Formula & Symmetry & Functional & Result \\
\hline
Ga4 Sb2 Sn1 Te1 & #121 & r²SCAN+rVV10 & nearest-neighbour Ga–Sn distance 2.61 Å; nearest-neighbour Ga–Sb distance 2.65 Å; nearest-neighbour Ga–Te distance 2.74 Å \\
K3In2P3 & Cmcm & r²SCAN+rVV10 & nearest-neighbour In–P distance 2.54 Å; nearest-neighbour K–P distance 3.20 Å \\
Ni2 Pt3 Ru4 & #12 & r²SCAN & closest Ru–Ru contact distance 2.53 Å; nearest-neighbour Ni–Ru distance 2.56 Å; nearest-neighbour Ni–Pt distance 2.62 Å; nearest-neighbour Ru–Pt distance 2.69 Å \\
Ca3 In2 Mg3 & #189 & r²SCAN & nearest-neighbour Mg–In distance 3.08 Å; nearest-neighbour Ca–In distance 3.25 Å \\
V11 W2 & #166 & r²SCAN & closest V–V contact distance 2.28 Å; nearest-neighbour V–W distance 2.78 Å \\
Tl2ZnBr8 & C2/m & r²SCAN+rVV10 & nearest-neighbour Tl–Br distance 2.54 Å; nearest-neighbour Zn–Br distance 2.59 Å \\
Bi1 S2 Ti1 & #156 & r²SCAN+rVV10 & nearest-neighbour Ti–S distance 2.43 Å; nearest-neighbour Bi–S distance 2.71 Å \\
Rb4 Sb2 Zn1 & #166 & r²SCAN+rVV10 & nearest-neighbour Zn–Sb distance 2.47 Å; nearest-neighbour Rb–Sb distance 3.65 Å \\
Ir1 Pd1 Se4 & #10 & r²SCAN+rVV10 & nearest-neighbour Ir–Se distance 2.47 Å; nearest-neighbour Pd–Se distance 2.50 Å \\
Mn1 Ni2 Zr2 & #71 & r²SCAN & closest Ni–Ni contact distance 2.41 Å; nearest-neighbour Mn–Ni distance 2.45 Å; nearest-neighbour Zr–Ni distance 2.67 Å \\
Nb1 Sc1 Ti2 & #123 & r²SCAN & nearest-neighbour Ti–Nb distance 2.79 Å; nearest-neighbour Sc–Ti distance 3.09 Å \\
NaN2HO6 & C2/c & r²SCAN & nearest-neighbour H–O distance 1.22 Å; nearest-neighbour N–O distance 1.23 Å; nearest-neighbour Na–O distance 2.45 Å \\
Cr1 Si3 V12 & #47 & r²SCAN & closest V–V contact distance 2.27 Å; nearest-neighbour V–Cr distance 2.60 Å; nearest-neighbour V–Si distance 2.61 Å \\
Ga1 La1 Mg2 Si1 & #107 & r²SCAN & nearest-neighbour Ga–Si distance 2.44 Å; nearest-neighbour Mg–Ga distance 2.74 Å; nearest-neighbour La–Si distance 3.31 Å \\
P12 Ru19 Yb5 & #189 & r²SCAN & nearest-neighbour Ru–P distance 2.25 Å; nearest-neighbour Yb–P distance 2.96 Å; nearest-neighbour Yb–Ru distance 3.01 Å \\
Ac1 K4 O12 Pu3 & #139 & r²SCAN & nearest-neighbour Pu–O distance 1.95 Å; nearest-neighbour Ac–O distance 2.39 Å; nearest-neighbour K–O distance 3.09 Å \\
Bi1 Mn2 O6 & #162 & r²SCAN+U & nearest-neighbour Mn–O distance 1.86 Å; nearest-neighbour Bi–O distance 2.14 Å \\
Al2 Ru1 Zr6 & #189 & r²SCAN & nearest-neighbour Zr–Ru distance 2.66 Å; nearest-neighbour Zr–Al distance 2.96 Å \\
Ba3RhPd & P21/m & r²SCAN & closest Rh–Rh contact distance 2.49 Å; nearest-neighbour Ba–Rh distance 3.07 Å; nearest-neighbour Ba–Pd distance 3.28 Å \\
BaAuGe2 & Cmcm & r²SCAN & closest Ge–Ge contact distance 2.52 Å; nearest-neighbour Au–Ge distance 2.59 Å; nearest-neighbour Ba–Ge distance 3.38 Å \\
Ag2Ni3(HPO4)(PO4)2 & Ima2 & r²SCAN+U & nearest-neighbour H–O distance 1.01 Å; nearest-neighbour P–O distance 1.50 Å; nearest-neighbour Ni–O distance 2.01 Å; nearest-neighbour Ag–O distance 2.38 Å \\
As3 K1 O12 Sn2 & #167 & r²SCAN & nearest-neighbour As–O distance 1.67 Å; nearest-neighbour Sn–O distance 2.03 Å; nearest-neighbour K–O distance 2.78 Å \\
EuNi2 & Fd-3m & r²SCAN & closest Ni–Ni contact distance 2.55 Å; nearest-neighbour Eu–Ni distance 2.99 Å \\
RbUO3I & P21/m & r²SCAN+rVV10 & nearest-neighbour U–O distance 1.81 Å; nearest-neighbour Rb–O distance 2.79 Å; nearest-neighbour O–I distance 3.26 Å \\
O1 S3 Sc8 Se4 & #166 & r²SCAN & nearest-neighbour Sc–O distance 2.38 Å; nearest-neighbour Sc–S distance 2.52 Å; nearest-neighbour Sc–Se distance 2.75 Å \\
Pd4 Si1 & #125 & r²SCAN & nearest-neighbour Pd–Si distance 2.41 Å \\
Cu2 O3 Si1 & #36 & r²SCAN & nearest-neighbour Si–O distance 1.62 Å; nearest-neighbour Cu–O distance 1.87 Å \\
C₇H₅NO₄ & #2 & r²SCAN+rVV10 & nearest-neighbour H–O distance 1.01 Å; nearest-neighbour C–H distance 1.08 Å; nearest-neighbour O–N distance 1.22 Å; nearest-neighbour C–O distance 1.23 Å; closest C–C contact distance 1.38 Å \\
Cs1 Li1 Se2 Tl2 & #26 & r²SCAN+rVV10 & nearest-neighbour Li–Se distance 2.49 Å; nearest-neighbour Tl–Se distance 3.02 Å; nearest-neighbour Cs–Se distance 3.50 Å \\
B2 Na2 O6 Ti1 & #12 & r²SCAN & nearest-neighbour B–O distance 1.36 Å; nearest-neighbour Ti–O distance 1.92 Å; nearest-neighbour Na–O distance 2.45 Å \\
Ga2 Te3 & #12 & r²SCAN+rVV10 & nearest-neighbour Ga–Te distance 2.57 Å \\
NpAl4 & Imma & r²SCAN & closest Al–Al contact distance 2.62 Å; nearest-neighbour Np–Al distance 3.07 Å \\